crystal; symmetry; functional; atomic volume [Å^3/atom]
U-Pt-In compound U₂Pt₂In; P4₂/mnm; SevenNet-0 (machine-learned potential); 21